Simulation summary

| Crystal | Symmetry | Case | Theory | Volume [Å³ per atom] |
|---|---|---|---|---|
| monoclinic SnZrTiS6 | #8 | -0.8% biaxial strain in the (001) plane | rVV10 | 22 |
| monoclinic ScAcK2Se4 | #10 | - | GGA-PBEsol | 30 |